DFT results

A neutral C interstitial in FeCo2Pt (P4mm) (32-atom cell, from the pure elements) was studied in DFT-PBEsol, where its formation energy equals 0.6 eV.
Within DFT-PBEsol, BiSeCl (Pnma) is found to have a hole effective mass m_h* harmonically averaged over directions of 1.518 m_0.
Neutral interstitial Pd in Ba6Pt2PdAu (R3) (30 atoms per supercell, pure elements as reference) was studied in DFT-r2SCAN, where its formation energy equals -0.7 eV.
Within r2SCAN+D4, a neutral vacancy on the Cd sublattice (site 1 of 6) in Cd6ZnS2Se5 (R3m) (42-site supercell) (remark: doubtful: the moment doesn't fit the electron count, so bands are partly filled on this k-mesh) is found to have a cell spin magnetic moment of 0.780 Bohr magnetons and a largest atomic spin magnetic moment of 0.124 Bohr magnetons.